DFT results

Calculations on As at an interstitial site in diamond cubic elemental silicon (charge state -1) with r²SCAN (remark: such values missed their lab check; one k-point can split like atoms by about 0.3 eV; the frozen core may make Si's shifts 10 to 20% too large) yield an initial-state Si 2p BE shift vs. the perfect crystal (avg. of 3 atoms, 4.0 Å from defect center) of -0.26 eV, an initial-state Si 2p BE shift vs. the perfect crystal (avg. of 2 atoms, 4.7 Å from defect center) of -0.42 eV and an initial-state Si 2p BE shift vs. the perfect crystal (avg. of 2 atoms, 5.1 Å from defect center) of -0.33 eV.